Crystal  Symmetry  Theory  Remark  Result
HgTl2SiS4  I-42m  r²SCAN+rVV10  -  electron effective mass 0.47 m_e
CuV6O15  P1  r²SCAN+U  -  states at the Fermi level per eV per atom of its element (Cu 3d) 2.44; states at the Fermi level per eV per atom of its element (V 3d) 0.20; states at the Fermi level per eV per atom of its element (O 2p) 0.044
PtNi6Co3  P2_1/m  DFT-r2SCAN  -  magnetic moment 1.08 μB/atom
GaBa3O4F  I4/mcm  DFT-r2SCAN  -  electrons per atom (filled shells, Ba 5p) 5.9; band centre from the valence band top (filled shells, Ba 5p) -10.87 eV; electrons per atom (filled shells, Ga 4s) 0.5; band centre from the valence band top (filled shells, Ga 4s) -4.34 eV; electrons per atom (filled shells, Ga 4p) 0.8; band centre from the valence band top (filled shells, Ga 4p) -2.25 eV
Ti2CaS4  P-1  DFT-r2SCAN  -  mean Bader basin volume (Ca) 13.1 Å³; mean Bader basin volume (Ti) 9.6 Å³; mean Bader basin volume (S) 27.4 Å³
Be2K2O3  P2_1/c  DFT-r2SCAN  -  volume 13.2 Å³/atom
Zn2Ti3O8  P63mc  r²SCAN shifted to the HSE06 gap  -  onset of direct absorption at 1 per μm 4.11 eV; computed onset above band gap 0.08 eV; onset of direct absorption at 10 per μm 4.48 eV; direct absorption at 589 nm 0.00 per μm; efficiency of an ideal solar cell 0.5 μm thick by direct absorption 0.0 %
W2Y2O9  P2_1/c  DFT-r2SCAN  -  electron effective mass 3.60 m_e
FeCoNiIr  Pmmm  DFT-r2SCAN  -  electrons per atom (filled shells, Fe 3d) 6.6; band centre from the Fermi level (filled shells, Fe 3d) -3.28 eV; electrons per atom (filled shells, Co 3d) 7.7; band centre from the Fermi level (filled shells, Co 3d) -2.70 eV; electrons per atom (filled shells, Ni 3d) 8.8; band centre from the Fermi level (filled shells, Ni 3d) -2.03 eV
HfNa2KCl8  P2/m  r²SCAN+rVV10 shifted to the HSE06 gap  -  refractive index at 589 nm (along a) 0.97; refractive index at 589 nm (along c) 1.70; refractive index at 589 nm (along b) 1.71
Zn4CuIr  Cmcm  DFT-r2SCAN  -  mean Bader charge (Ir) -1.04 e; mean Bader charge (Cu) -0.03 e; mean Bader charge (Zn) 0.27 e
C4H8N10O4  P2_1/c  r²SCAN+rVV10 shifted to the HSE06 gap  -  onset of direct absorption at 1 per μm 5.37 eV; computed onset above band gap 0.23 eV; onset of direct absorption at 10 per μm 5.91 eV; direct absorption at 589 nm 0.00 per μm; efficiency of an ideal solar cell 0.5 μm thick by direct absorption 0.0 %
NbMnIr2  P4/mmm  DFT-r2SCAN  -  bulk modulus 225 GPa
Zr5Sb4  P6_3/mcm  DFT-r2SCAN  -  colour CIELAB (L*) 73; colour CIELAB (a*) 5; colour CIELAB (b*) 5; colour CIELAB (C*) 7
Li2BiInSe4  P2/m  DFT-r2SCAN  -  nearest neighbours (Li–Se) 2.77 Å; nearest neighbours (In–Se) 2.80 Å; nearest neighbours (Bi–Se) 2.91 Å
Y2O2Se  P-3m1  DFT-r2SCAN  -  electrons per atom (filled shells, Y 4d) 1.4; band centre from the valence band top (filled shells, Y 4d) -3.43 eV; electrons per atom (filled shells, O 2p) 4.9; band centre from the valence band top (filled shells, O 2p) -3.36 eV; electrons per atom (filled shells, Se 4p) 4.8; band centre from the valence band top (filled shells, Se 4p) -1.84 eV
K2PdO3  P63/mcm  DFT-r2SCAN  -  distance to the next valence band 0.00 eV
Li3PmBi2S6  C2/m  r²SCAN shifted to the HSE06 gap  4f levels left out  onset of direct absorption at 1 per μm 3.12 eV; computed onset above band gap 0.42 eV; onset of direct absorption at 10 per μm 3.33 eV; direct absorption at 589 nm 0.00 per μm; efficiency of an ideal solar cell 0.5 μm thick by direct absorption 3.0 %
NiHo2As2  P6_3/mmc  DFT-r2SCAN  -  band centre from the Fermi level (filled shells, As 4p) -3.28 eV
Pb2LiIO6  C2/m  DFT-r2SCAN  -  electron density of states mass 1.2 m_e; effective density of conduction states at 300 K 3.4e+19 per cm³; distance to the next conduction band 2.98 eV; hole mass 1.7 m_e; hole density of states mass 4.7 m_e; effective density of valence states at 300 K 2.6e+20 per cm³
PdCsP2O7  C2  DFT-r2SCAN  -  electrons per atom (filled shells, O 2p) 5.0; band centre from the valence band top (filled shells, O 2p) -3.72 eV
In2AgCu  Imm2  DFT-r2SCAN  -  field gradient Vzz (Cu) 0.38 ×10²¹ V/m²; field gradient's asymmetry (Cu) 0.54; quadrupole coupling size (Cu) 2.00 MHz; highest NQR line (Cu) 1.05 MHz; field gradient Vzz (Ag) -5.01 ×10²¹ V/m²; field gradient's asymmetry (Ag) 0.62
Fe3MnTa2  R-3m  DFT-r2SCAN  -  magnetisation 1.09 T; spin polarisation at Fermi level 15 %
ZnCu5Pd6  Cmmm  DFT-r2SCAN  -  elastic constant (C11) 283 GPa; elastic constant (C12) 76.5 GPa; elastic constant (C13) 157 GPa; elastic constant (C22) 282 GPa; elastic constant (C23) 157 GPa; elastic constant (C33) 202 GPa